Computed values

compound, symmetry, theory, calculated E_gap [eV]
half-Heusler TiCoAs, F-43m, MS1, 1.43